Relaxed structures from a DFT study of one Ar atom in amorphous TiSi2O6

They can include metastable forms, forms that only their symmetry keeps from distorting, and reference structures, such as a clean host or a free molecule. Many lattices were held, and may come from another functional. Learned potentials proposed many of the starting structures, and made any amorphous part.

A cell of the film with one added Ar (1 Ar, 72 O, 24 Si and 12 Ti atoms), relaxed in r2SCAN+rVV10:
109
Lattice="11.3747 0.2908 -0.1007 0.285 11.7383 -0.0142 -0.1017 -0.0138 11.7786" pbc="T T T"
O 7.7 3.124 0.034
O 10.303 3.761 0.125
O 2.315 9.477 0.202
O 11.242 8.771 0.261
Si 0.733 9.847 0.255
O 4.516 11.082 0.542
O 9.523 1.289 0.619
O 2.594 4.952 0.635
O 10.755 6.268 0.722
O 8.67 7.953 0.667
Si 3.846 9.61 0.707
Si 9.128 2.872 0.755
Ti 6.266 11.468 0.861
Si 10.265 7.763 1.032
O 4.34 3.17 1.589
O 6.437 7.461 1.603
O 0.402 10.695 1.582
Si 3.092 4.173 1.946
Ti 10.319 0.503 2.046
O 6.197 1.251 2.086
O 3.973 9.215 2.247
O 6.907 10.5 2.194
O 8.953 3.16 2.338
O 1.847 3.308 2.513
Ti 7.962 7.335 2.467
Si 5.437 2.597 2.645
O 10.012 7.918 2.641
O 11.32 1.797 2.716
O 8.274 5.629 2.872
O 6.473 3.764 3.012
O 3.575 5.254 3.054
O 9.285 11.6 3.107
Si 8.035 4.087 3.289
Si 1.152 2.277 3.533
Ti 7.554 11.718 3.578
Si 4.241 9.757 3.742
O 4.666 11.337 3.843
O 2.218 1.143 3.996
O 4.618 2.193 3.989
O 7.982 8.116 4.19
O 5.409 8.829 4.346
Si 3.732 0.952 4.513
O 2.834 9.651 4.501
Ti 10.166 8.082 4.607
O 0.462 8.468 4.564
O 7.245 1.476 4.652
O 0.527 3.04 4.816
O 8.412 3.785 4.837
Ti 3.554 5.628 4.83
O 7.332 10.543 4.935
Si 6.878 8.998 5.025
O 2.636 7.129 5.231
O 10.414 6.442 5.26
Si 1.906 8.571 5.267
Ar 11.333 11.841 5.548
O 2.679 4.25 5.579
O 5.186 5.677 5.593
Si 7.736 2.583 5.721
O 3.742 0.896 6.119
Si 1.324 3.548 6.133
O 9.678 8.965 6.132
O 6.753 8.485 6.546
O 6.516 3.2 6.584
O 8.789 1.905 6.767
Si 10.688 6.009 6.838
O 1.761 9.138 6.774
O 0.445 4.579 6.988
O 1.673 2.278 7.065
Ti 5.726 4.759 7.08
O 4.282 9.86 7.225
Si 2.793 1.168 7.41
O 9.338 5.56 7.572
O 11.216 7.384 7.561
Si 10.123 8.604 7.665
Si 2.733 9.96 7.76
O 2.354 11.528 7.842
Ti 5.731 9.05 7.919
O 4.211 4.276 7.965
O 6.769 5.662 8.185
Si 8.775 1.592 8.346
O 10.775 9.895 8.373
O 8.856 8.056 8.523
O 3.698 1.722 8.628
O 10.087 0.74 8.783
O 4.806 7.7 8.778
O 7.45 0.755 8.909
Ti 8.317 6.34 8.927
O 6.518 10.285 8.948
O 8.472 2.922 9.234
Si 4.035 3.214 9.167
O 2.632 9.261 9.228
Si 10.444 11.015 9.484
O 5.462 3.124 9.937
Ti 3.553 7.91 9.994
Si 7.441 11.114 10.022
O 2.856 3.707 10.141
O 9.015 10.693 10.174
Ti 7.03 2.358 10.271
O 9.297 5.687 10.328
O 2.656 6.38 10.254
O 7.004 7.258 10.318
O 0.542 4.839 10.594
O 0.228 10.662 10.711
Si 2.129 4.961 10.842
O 6.605 0.63 11.07
Si 10.5 5.199 11.264
O 6.91 10.078 11.379
O 4.565 8.54 11.509
Ti 6.754 8.216 11.685

A cell of the film with one added Ar (1 Ar, 72 O, 24 Si and 12 Ti atoms), relaxed in r2SCAN+rVV10:
109
Lattice="11.3747 0.2908 -0.1007 0.285 11.7383 -0.0142 -0.1017 -0.0138 11.7786" pbc="T T T"
O 7.797 3.008 -0.071
O 10.357 3.65 0.086
O 2.404 9.411 0.132
Si 0.814 9.78 0.217
O 11.329 8.703 0.254
O 4.579 11.064 0.509
O 2.388 5.075 0.626
O 10.763 6.189 0.644
O 8.729 7.917 0.623
O 9.537 1.164 0.714
Si 9.178 2.763 0.731
Si 3.928 9.593 0.68
Ti 6.295 11.597 0.822
Si 10.32 7.693 0.986
O 5.906 1.494 1.622
O 4.212 3.468 1.585
O 6.492 7.518 1.586
O 0.55 10.639 1.553
Si 2.923 4.373 1.964
Ti 10.453 0.397 2.09
O 4.051 9.222 2.224
O 8.954 3.13 2.288
O 7.09 10.817 2.267
Ti 8.02 7.315 2.427
Si 5.333 2.732 2.483
O 1.759 3.425 2.569
O 10.073 7.847 2.601
O 11.368 1.771 2.709
O 8.3 5.605 2.819
O 6.467 3.789 2.903
O 3.364 5.49 3.057
Si 8.026 4.064 3.215
O 9.635 11.407 3.328
Si 1.149 2.309 3.552
Si 4.29 9.762 3.727
O 4.66 11.344 3.841
Ti 7.884 11.535 3.762
O 4.651 2.211 3.862
O 2.253 1.206 3.995
O 8.031 8.086 4.16
O 5.483 8.856 4.322
Si 3.783 0.998 4.468
O 7.299 1.428 4.513
O 0.516 8.428 4.546
O 2.884 9.582 4.465
Ti 10.223 8.038 4.574
O 8.39 3.753 4.768
O 0.485 3.001 4.856
Ti 3.523 5.664 4.856
Si 6.926 8.904 5.061
O 7.449 10.437 5.111
O 10.476 6.403 5.235
Si 1.934 8.577 5.293
O 2.661 7.139 5.428
O 2.672 4.225 5.512
O 5.212 5.621 5.504
Si 7.755 2.521 5.636
O 3.838 0.999 6.084
Si 1.337 3.534 6.127
O 9.718 8.909 6.102
O 6.533 3.116 6.51
O 6.738 8.313 6.545
O 8.809 1.793 6.655
O 1.747 9.266 6.74
Si 10.737 5.991 6.823
O 0.497 4.571 7.006
Ti 5.776 4.714 6.988
O 1.725 2.289 7.065
O 4.329 9.802 7.19
Si 2.89 1.227 7.39
O 9.38 5.545 7.541
O 11.275 7.366 7.535
Si 10.166 8.57 7.639
Si 2.788 10 7.726
O 2.482 11.577 7.814
O 4.256 4.303 7.897
Ti 5.739 8.945 7.921
O 6.806 5.632 8.094
Si 8.802 1.51 8.248
O 10.809 9.865 8.338
O 8.913 8.015 8.507
O 3.746 1.798 8.637
O 10.122 0.693 8.736
O 7.485 0.677 8.826
O 4.757 7.656 8.795
Ti 8.333 6.303 8.893
O 6.553 10.182 8.935
O 8.491 2.864 9.095
Si 4.097 3.298 9.152
O 2.657 9.319 9.195
Si 10.479 10.973 9.454
O 5.54 3.188 9.886
Ti 3.511 7.953 10.007
Si 7.469 11.047 9.985
O 2.965 3.855 10.149
O 9.05 10.658 10.146
Ti 7.071 2.317 10.163
O 2.526 6.477 10.241
O 7.04 7.264 10.246
O 9.252 5.563 10.298
O 0.511 4.763 10.48
O 0.258 10.593 10.688
Si 2.071 5.025 10.805
O 6.598 0.593 10.956
Si 10.491 5.098 11.203
O 6.972 10.063 11.397
O 4.634 8.516 11.482
Ar 1.724 1.377 11.623
Ti 6.803 8.215 11.634

A cell of the film with one added Ar (1 Ar, 72 O, 24 Si and 12 Ti atoms), relaxed in r2SCAN+rVV10:
109
Lattice="11.3747 0.2908 -0.1007 0.285 11.7383 -0.0142 -0.1017 -0.0138 11.7786" pbc="T T T"
O 7.728 3.098 -0.044
O 10.29 3.757 0.205
O 2.4 9.362 0.161
Si 0.843 9.84 0.245
O 11.266 8.839 0.365
O 4.539 11.061 0.544
O 9.509 1.226 0.615
Si 9.109 2.812 0.748
O 2.496 5.151 0.66
O 10.817 6.291 0.681
O 8.704 7.918 0.671
Si 3.918 9.577 0.709
Ti 6.237 11.646 0.883
Si 10.296 7.763 1.046
O 0.669 10.804 1.522
O 6.468 7.517 1.638
O 5.821 1.533 1.703
O 4.104 3.459 1.811
Ti 10.463 0.487 1.987
Si 2.869 4.469 2.063
O 4.039 9.186 2.248
O 8.819 3.033 2.322
O 7.058 10.88 2.307
Ti 7.999 7.272 2.463
O 11.255 1.927 2.616
Si 5.268 2.723 2.647
O 1.581 3.64 2.592
O 10.016 7.876 2.659
O 8.288 5.545 2.765
O 6.398 3.79 3.064
O 3.296 5.564 3.183
O 9.691 11.43 3.214
Si 7.984 4.037 3.262
Si 1.054 2.41 3.483
O 2.205 1.292 3.687
Ti 7.967 11.58 3.733
Si 4.244 9.715 3.757
O 4.5 11.314 3.868
O 4.654 2.132 4.035
O 7.98 7.958 4.23
O 5.498 8.901 4.346
Si 3.599 0.977 4.43
O 2.873 9.413 4.507
O 7.41 1.451 4.553
Ti 10.164 8.038 4.623
O 0.473 8.378 4.596
O 8.44 3.788 4.802
O 0.433 2.929 4.885
Ti 3.43 5.612 4.996
O 7.604 10.384 4.998
Si 6.941 8.909 5.071
O 10.379 6.4 5.269
Si 1.875 8.502 5.374
O 2.611 4.112 5.59
O 5.13 5.64 5.608
O 2.532 7.042 5.617
Si 7.809 2.562 5.685
O 3.321 0.939 6.012
O 9.666 8.927 6.143
Si 1.224 3.494 6.181
O 6.573 3.185 6.524
O 6.71 8.445 6.594
O 8.83 1.836 6.741
Ar 5.879 0.296 6.806
O 1.676 9.277 6.773
Si 10.652 6.008 6.856
O 0.414 4.597 6.998
Ti 5.748 4.726 7.068
O 1.453 2.289 7.226
O 4.231 9.869 7.307
Si 2.611 1.194 7.445
O 9.303 5.563 7.586
O 11.206 7.377 7.567
Si 10.109 8.59 7.681
Si 2.675 9.986 7.814
O 4.212 4.292 7.952
Ti 5.704 9.05 7.972
O 2.285 11.543 7.975
O 6.756 5.644 8.187
Si 8.843 1.553 8.335
O 10.765 9.884 8.371
O 3.627 1.771 8.563
O 8.855 8.044 8.554
O 10.156 0.721 8.798
O 4.783 7.71 8.821
O 7.56 0.698 8.966
Ti 8.294 6.333 8.965
O 6.569 10.202 9.049
O 8.5 2.906 9.167
Si 4.029 3.228 9.154
O 2.568 9.224 9.244
Si 10.492 10.994 9.502
O 5.485 3.061 9.849
Ti 3.516 7.914 10.034
Si 7.501 11.049 10.107
Ti 7.063 2.322 10.208
O 2.937 3.75 10.222
O 2.594 6.39 10.197
O 9.088 10.666 10.246
O 9.294 5.643 10.341
O 7.019 7.244 10.329
O 0.535 4.747 10.588
O 0.314 10.616 10.687
Si 2.109 4.986 10.853
O 6.604 0.609 11.049
Si 10.502 5.167 11.279
O 4.633 8.511 11.508
O 6.98 10.077 11.494
Ti 6.778 8.224 11.697

A cell of the film with one added Ar (1 Ar, 72 O, 24 Si and 12 Ti atoms), relaxed in r2SCAN+rVV10:
109
Lattice="11.8276 0.0643 -0.23 0.0642 11.7037 0.0183 -0.2289 0.0183 12.0015" pbc="T T T"
Ti 5.124 7.826 -0.078
Ti 2.186 4.887 0.014
Si 2.797 9.723 0.143
O 10.574 4.5 0.226
O 2.48 11.293 0.32
O 6.605 0.193 0.4
O 6.836 8.186 0.401
Ti 5.31 3.993 0.644
O 9.161 0.422 0.93
O 4.033 6.967 1.15
O 6.312 5.338 1.375
O 2.257 1.93 1.52
Ar 10.813 8.748 1.493
O 2.548 9.021 1.614
Si 7.765 11.745 1.621
Si 1.985 0.347 1.671
O 2.197 4.537 1.799
O 0.39 0.127 1.884
Ti 10.688 1.113 1.899
O 4.492 3.208 2.039
Ti 10.32 4.52 2.029
Ti 6.917 8.672 2.124
O 7.795 10.254 2.232
Si 2.89 3.172 2.348
Si 3.69 8.082 2.296
O 10.819 2.843 2.38
O 8.593 4.759 2.508
O 5.132 8.878 2.45
Si 7.215 5.586 2.718
O 7.359 1.095 2.782
O 7.551 7.171 2.906
O 2.944 11.488 2.908
O 11.347 5.643 3.021
O 10.065 0.493 3.497
O 3.297 7.564 3.769
O 2.661 2.991 3.923
O 5.248 0.123 3.985
O 6.393 5.124 4.036
Si 6.537 1.088 4.176
Si 3.78 11.383 4.283
O 0.638 1.399 4.539
O 6.181 2.602 4.556
O 10.716 8.112 4.558
Ti 11.046 6.317 4.673
O 0.354 10.389 4.79
Ti 11.19 0.316 4.883
O 3.657 9.908 4.911
Si 2.07 1.967 5.016
Si 3.779 8.311 5.142
Si 6.251 4.056 5.237
O 3.091 0.745 5.308
O 9.594 5.464 5.295
O 7.412 0.526 5.422
Si 11.293 9.369 5.384
O 5.331 7.972 5.496
O 10.148 10.413 5.936
O 4.868 4.21 6.081
O 0.511 6.075 6.169
O 7.484 4.256 6.288
O 1.849 2.748 6.378
O 2.89 7.77 6.372
O 6.334 10.151 6.481
Si 8.985 4.779 6.637
O 10.902 1.017 6.685
Si 6.154 8.591 6.748
Si 6.962 11.584 6.838
O 7.571 7.827 6.932
O 0.328 8.721 6.855
O 9.914 3.534 7.076
Ti 1.354 7.319 7.205
O 5.722 0.766 7.485
Ti 10.05 11.362 7.606
Si 4.577 4.344 7.674
O 9.043 5.893 7.831
O 8.244 11.421 7.806
Si 2.237 2.755 7.931
O 3.008 4.186 8.097
O 5.006 5.817 8.059
O 5.335 8.387 8.149
O 3.312 1.593 8.343
Ti 10.861 2.538 8.261
Si 8.236 7.21 8.297
O 5.388 3.177 8.476
Si 4.923 1.614 8.599
O 10.922 10.111 8.567
O 0.837 2.61 8.703
Si 5.491 7.007 8.995
O 1.331 7.255 9.032
O 9.048 8.37 9.046
O 10.216 0.95 9.149
O 7.058 6.777 9.327
O 10.43 3.517 9.735
Si 10.196 9.264 9.75
O 5.266 1.027 10.071
O 4.65 7.021 10.355
O 11.181 8.179 10.419
O 7.864 1.246 10.526
Si 0.924 7.726 10.533
Ti 9.493 0.589 10.848
O 9.654 10.447 10.754
O 1.684 9.088 10.976
Si 6.38 1.321 11.205
Si 11.024 3.414 11.238
O 0.796 3.651 11.428
O 3.684 4.472 11.581
O 1.289 6.525 11.554
O 4.121 9.458 11.742
O 10.651 1.872 11.758
O 6.141 2.791 11.834

A cell of the film with one added Ar (1 Ar, 72 O, 24 Si and 12 Ti atoms), relaxed in r2SCAN+rVV10:
109
Lattice="11.8276 0.0643 -0.23 0.0642 11.7037 0.0183 -0.2289 0.0183 12.0015" pbc="T T T"
Ti 2.162 4.873 0.043
Ti 5.096 7.799 -0.038
Si 2.774 9.703 0.188
O 10.549 4.494 0.252
O 6.584 0.194 0.421
O 6.811 8.167 0.426
O 2.465 11.276 0.357
Ti 5.289 3.995 0.673
O 9.136 0.431 0.963
O 3.998 6.948 1.191
O 6.286 5.346 1.401
O 2.244 1.921 1.539
Si 7.742 11.739 1.644
Si 1.965 0.341 1.7
O 2.535 9.013 1.666
O 2.174 4.525 1.828
O 0.37 0.123 1.914
Ti 10.667 1.107 1.932
O 4.475 3.205 2.067
Ti 10.292 4.508 2.054
Ti 6.904 8.658 2.146
O 7.783 10.241 2.239
Si 3.673 8.065 2.34
O 10.805 2.837 2.41
Si 2.873 3.162 2.372
O 8.562 4.734 2.531
O 5.121 8.854 2.48
Si 7.195 5.578 2.743
O 7.325 1.074 2.815
O 7.547 7.16 2.929
O 2.917 11.493 2.948
O 11.312 5.643 3.038
O 10.046 0.491 3.532
O 3.29 7.548 3.815
O 2.648 2.975 3.945
O 5.216 0.115 4.032
O 6.369 5.121 4.06
Si 6.508 1.08 4.21
Si 3.746 11.379 4.326
O 10.693 8.133 4.534
O 0.612 1.407 4.581
O 6.159 2.598 4.582
Ti 11.012 6.334 4.681
O 0.338 10.398 4.845
Ti 11.168 0.322 4.923
O 3.61 9.902 4.944
Si 2.049 1.97 5.05
Si 3.742 8.307 5.191
Si 6.23 4.053 5.262
O 9.56 5.481 5.311
O 3.059 0.741 5.354
Si 11.255 9.369 5.404
O 7.389 0.523 5.455
O 5.293 7.997 5.571
O 10.116 10.413 5.97
O 4.848 4.211 6.107
O 0.468 6.069 6.184
O 7.465 4.255 6.311
O 1.836 2.774 6.398
O 2.836 7.757 6.403
O 6.267 10.194 6.558
O 10.878 1.017 6.726
Si 8.963 4.792 6.655
Si 6.113 8.629 6.818
O 0.258 8.689 6.88
Si 6.935 11.616 6.885
O 7.538 7.874 6.986
O 9.899 3.553 7.101
Ti 1.3 7.303 7.241
O 5.723 0.843 7.522
Ti 10.028 11.355 7.646
Si 4.549 4.387 7.694
O 9.013 5.914 7.843
O 8.222 11.434 7.844
Si 2.214 2.806 7.952
O 4.973 5.871 8.046
O 2.975 4.245 8.107
O 5.313 8.419 8.229
Ti 10.839 2.545 8.282
Si 8.205 7.222 8.333
Ar 2.646 10.422 8.291
O 3.305 1.668 8.378
O 5.365 3.246 8.531
Si 4.913 1.679 8.639
O 10.89 10.099 8.614
O 0.813 2.646 8.718
Si 5.464 7.016 9.034
O 1.256 7.254 9.072
O 9.016 8.366 9.105
O 10.204 0.949 9.182
O 7.03 6.765 9.356
O 10.402 3.512 9.764
Si 10.162 9.263 9.807
O 5.246 1.068 10.103
O 4.626 6.987 10.396
O 11.137 8.184 10.502
O 7.846 1.257 10.552
Si 0.875 7.714 10.583
O 9.623 10.453 10.803
Ti 9.473 0.596 10.877
O 1.647 9.065 11.036
Si 6.366 1.334 11.238
Si 11 3.409 11.265
O 0.773 3.639 11.454
O 3.66 4.459 11.607
O 1.252 6.504 11.587
O 10.632 1.868 11.789
O 4.093 9.43 11.772
O 6.139 2.8 11.88

A cell of the film with one added Ar (1 Ar, 72 O, 24 Si and 12 Ti atoms), relaxed in r2SCAN+rVV10:
109
Lattice="11.8276 0.0643 -0.23 0.0642 11.7037 0.0183 -0.2289 0.0183 12.0015" pbc="T T T"
Ti 5.141 7.849 -0.087
Ti 2.19 4.91 0.002
Si 2.808 9.744 0.125
O 10.574 4.517 0.208
O 2.495 11.316 0.302
O 6.613 0.213 0.388
O 6.849 8.219 0.399
Ti 5.318 4.019 0.629
O 9.169 0.44 0.913
O 4.043 6.992 1.138
O 6.323 5.367 1.354
O 2.281 1.953 1.503
Ar 10.857 8.871 1.5
Si 7.71 0.065 1.589
O 2.555 9.043 1.596
Si 2.002 0.371 1.653
O 2.201 4.561 1.786
O 0.406 0.158 1.864
Ti 10.699 1.134 1.879
O 4.503 3.245 2.032
Ti 10.325 4.54 2.011
Ti 6.923 8.7 2.122
O 7.802 10.281 2.229
Si 2.9 3.199 2.336
Si 3.695 8.107 2.282
O 10.827 2.863 2.363
O 5.137 8.904 2.443
O 8.598 4.781 2.491
Si 7.221 5.61 2.701
O 7.37 1.124 2.766
O 7.557 7.195 2.897
O 2.955 11.508 2.893
O 11.355 5.668 2.992
O 10.076 0.509 3.476
O 3.297 7.59 3.755
O 2.664 3.013 3.909
O 5.26 0.145 3.966
O 6.397 5.143 4.016
Si 6.548 1.111 4.16
Si 3.793 11.404 4.267
O 0.648 1.411 4.523
O 6.189 2.623 4.545
O 10.716 8.125 4.543
Ti 11.06 6.333 4.649
O 0.358 10.4 4.769
Ti 11.198 0.329 4.864
O 3.672 9.93 4.899
Si 2.078 1.985 5.001
Si 3.787 8.332 5.128
Si 6.259 4.079 5.221
O 3.105 0.767 5.291
O 9.614 5.463 5.263
O 7.423 0.546 5.406
Si 11.296 9.382 5.367
O 5.339 7.982 5.476
O 10.154 10.427 5.919
O 4.876 4.234 6.066
O 0.526 6.096 6.145
O 7.494 4.284 6.269
O 1.852 2.761 6.364
O 2.9 7.795 6.36
O 6.354 10.159 6.446
Si 9.002 4.792 6.61
O 10.912 1.03 6.668
Si 6.172 8.6 6.722
O 0.334 8.738 6.837
Si 6.972 11.594 6.817
O 7.59 7.835 6.9
O 9.92 3.541 7.055
Ti 1.362 7.338 7.189
O 5.725 0.765 7.467
Ti 10.058 11.377 7.589
Si 4.584 4.355 7.66
O 9.077 5.914 7.796
O 8.251 11.431 7.788
Si 2.243 2.764 7.918
O 3.017 4.194 8.084
O 5.008 5.827 8.056
O 5.362 8.396 8.129
Ti 10.869 2.552 8.244
O 3.319 1.6 8.326
Si 8.259 7.222 8.265
O 5.398 3.181 8.451
Si 4.93 1.62 8.58
O 10.933 10.131 8.552
O 0.845 2.619 8.691
Si 5.516 7.018 8.977
O 1.333 7.277 9.016
O 9.062 8.385 9.02
O 10.219 0.968 9.132
O 7.084 6.775 9.293
O 10.438 3.536 9.716
Si 10.202 9.283 9.732
O 5.274 1.039 10.054
O 4.688 7.042 10.346
O 11.187 8.203 10.41
O 7.869 1.268 10.513
Si 0.93 7.749 10.518
O 9.653 10.466 10.733
Ti 9.495 0.608 10.832
O 1.693 9.111 10.958
Si 6.384 1.339 11.191
Si 11.028 3.434 11.22
O 0.8 3.674 11.415
O 1.298 6.549 11.539
O 3.689 4.496 11.57
O 10.657 1.891 11.74
O 4.132 9.477 11.727
O 6.138 2.809 11.819

A cell of the film (72 O, 24 Si and 12 Ti atoms), relaxed in r2SCAN+rVV10:
108
Lattice="11.8276 0.0643 -0.23 0.0642 11.7037 0.0183 -0.2289 0.0183 12.0015" pbc="T T T"
Ti 5.139 7.808 -0.054
Ti 2.182 4.881 0.011
Si 2.812 9.711 0.145
O 10.561 4.494 0.213
O 2.498 11.282 0.32
O 6.604 0.199 0.403
O 6.849 8.185 0.418
Ti 5.311 4.002 0.642
O 9.159 0.432 0.928
O 4.033 6.955 1.168
O 6.313 5.355 1.366
O 2.279 1.923 1.513
Si 7.703 0.046 1.603
O 2.554 9.013 1.617
Si 1.996 0.342 1.665
O 2.192 4.53 1.795
O 0.398 0.13 1.871
Ti 10.694 1.112 1.891
O 4.499 3.222 2.043
Ti 10.312 4.514 2.016
Ti 6.924 8.675 2.138
O 7.804 10.257 2.231
Si 2.896 3.17 2.344
Si 3.692 8.076 2.308
O 10.824 2.842 2.37
O 8.585 4.75 2.502
O 5.137 8.869 2.458
Si 7.214 5.587 2.715
O 7.358 1.096 2.787
O 7.56 7.17 2.914
O 2.942 11.482 2.911
O 11.339 5.648 2.992
O 10.068 0.495 3.489
O 3.299 7.565 3.784
O 2.666 2.986 3.918
O 5.244 0.129 3.987
O 6.386 5.122 4.028
Si 6.537 1.09 4.18
Si 3.778 11.383 4.287
O 0.634 1.408 4.535
O 10.725 8.132 4.503
O 6.188 2.603 4.567
Ti 11.047 6.334 4.64
O 0.361 10.404 4.793
Ti 11.188 0.325 4.88
O 3.661 9.909 4.918
Si 2.069 1.968 5.013
Si 6.254 4.062 5.238
Si 3.777 8.313 5.158
O 3.085 0.744 5.31
O 9.601 5.473 5.272
O 7.411 0.518 5.424
Si 11.288 9.374 5.362
O 5.326 7.97 5.526
O 10.143 10.411 5.926
O 4.872 4.216 6.084
O 0.51 6.085 6.137
O 7.492 4.275 6.282
O 1.848 2.751 6.373
O 2.878 7.783 6.385
O 6.314 10.159 6.496
Si 9 4.79 6.618
O 10.897 1.013 6.686
Si 6.154 8.598 6.771
O 0.306 8.715 6.839
Si 6.959 11.587 6.843
O 7.581 7.848 6.945
O 9.923 3.54 7.058
Ti 1.335 7.319 7.2
O 5.732 0.785 7.491
Ti 10.048 11.348 7.604
Si 4.567 4.352 7.675
O 9.071 5.908 7.807
O 8.243 11.41 7.806
Si 2.233 2.755 7.927
O 2.998 4.189 8.093
O 4.977 5.832 8.058
Ti 10.857 2.533 8.246
O 5.351 8.388 8.181
O 3.313 1.598 8.34
Si 8.247 7.205 8.298
O 5.381 3.192 8.484
Si 4.922 1.627 8.604
O 10.906 10.094 8.574
O 0.832 2.603 8.696
Si 5.501 6.995 9.006
O 1.284 7.26 9.028
O 10.211 0.943 9.142
O 9.047 8.35 9.084
O 7.068 6.733 9.309
O 10.424 3.51 9.723
Si 10.188 9.262 9.774
O 5.261 1.038 10.076
O 4.683 6.997 10.38
O 7.859 1.252 10.523
Si 0.917 7.729 10.541
O 11.181 8.201 10.473
Ti 9.488 0.594 10.843
O 9.644 10.452 10.768
O 1.705 9.079 10.97
Si 6.378 1.327 11.209
Si 11.018 3.412 11.226
O 0.79 3.65 11.421
O 1.294 6.52 11.548
O 3.68 4.466 11.58
O 10.651 1.869 11.75
O 6.143 2.798 11.84
O 4.136 9.438 11.751

A cell of the film with one added Ar (1 Ar, 72 O, 24 Si and 12 Ti atoms), relaxed in r2SCAN+rVV10:
109
Lattice="11.4199 -0.3749 0.1033 -0.3568 11.3142 0.1828 0.1033 0.1897 11.7594" pbc="T T T"
O 1.416 9.626 0.278
O 2.981 7.45 0.406
O 0.307 4.123 0.478
O 7.241 3.593 0.627
O 4.361 0.817 0.696
O 10.28 7.233 0.783
Si 2.786 8.995 0.835
O 9.463 9.696 0.789
O 6.253 10.87 0.751
O 9.11 1.141 0.972
Si 3.604 2.186 0.974
O 4.618 3.275 1.703
O 5.129 6.006 1.687
O 7.839 6.887 1.764
O 2.36 1.844 1.947
Si 0.614 4.629 1.983
O 2.187 5.139 2.045
Ti 9.192 10.928 2.027
Ti 6.708 2.966 2.19
Ti 9.678 6.641 2.415
O 2.786 9.115 2.442
Si 6.267 11.022 2.383
O 6.352 1.252 2.589
O 10.905 5.295 2.556
Ti 3.8 4.733 2.791
Ti 6.67 6.346 2.94
O 7.704 10.536 2.949
O 10.944 -0.108 2.959
O 0.551 3.356 3.003
O 5.122 10.1 2.991
O 8.371 2.957 3.134
Si 1.876 2.493 3.357
O 6.342 4.365 3.494
O 10.208 7.888 3.611
Si 3.671 9.793 3.618
O 3.094 3.429 3.88
O 8.458 5.774 3.857
O 6.372 7.7 4.1
O 4.301 5.788 4.182
O 2.937 11.09 4.186
Ti 8.005 4.122 4.383
Ti 0.086 0.229 4.527
O 1.521 1.422 4.536
O 3.997 8.73 4.807
Si 10.663 8.049 5.16
O 0.023 9.848 5.193
Si 5.448 8.2 5.344
O 0.304 7.285 5.517
Ti 3.275 0.629 5.684
O 10.27 0.455 5.78
Si 4.138 5.75 5.801
Ar 0.293 3.76 5.947
O 4.995 0.201 6.017
O 8.273 3.615 6.114
O 2.571 5.973 6.067
O 9.338 8.072 6.122
O 6.188 9.362 6.211
O 5.097 6.951 6.326
O 3.129 2.269 6.521
O 4.665 4.401 6.502
Si 1.426 6.935 6.644
O 2.12 10.849 7.04
Si 5.415 10.451 7.155
O 2.111 8.249 7.251
Si 10.083 0.424 7.392
Si 4.129 3.158 7.399
Si 8.747 3.307 7.618
O 9.143 1.718 7.758
O 0.715 6.086 7.807
O 6.842 -0.062 7.896
O 5.368 2.22 7.853
Ti 8.966 8.415 7.864
Si 2.639 9.595 7.943
O 0.086 1.148 8.021
O 4.262 9.662 8.012
O 9.247 10.248 8.031
O 9.835 4.419 8.071
O 10.029 7.106 8.57
O 7.381 7.814 8.553
O 7.535 3.37 8.682
Si 10.724 5.645 8.665
O 3.455 3.732 8.775
Ti 6.521 1.405 8.943
O 2.027 9.649 9.433
Si 0.216 1.489 9.599
O 0.514 3.057 9.916
O 5.386 0.501 10.048
Si 7.339 7.329 10.123
O 11.078 5.261 10.202
O 1.291 0.495 10.267
Si 4.018 3.919 10.274
O 7.595 5.714 10.274
O 10.176 0.782 10.357
O 5.594 3.499 10.35
O 7.667 1.741 10.537
Ti 7.343 3.937 10.53
O 10.973 9.106 10.493
Si 1.005 10.186 10.553
O 3.968 5.459 10.757
O 8.53 8.209 10.779
Si 11.16 3.82 10.898
O 5.92 7.625 10.86
O 9.59 3.29 10.982
Si 9.135 1.701 11.17
O 3.192 3.012 11.334
Si 9.865 8.613 11.586
Si 4.938 11.274 11.734
Ti 4.61 6.772 11.79
O 4.135 9.889 11.84
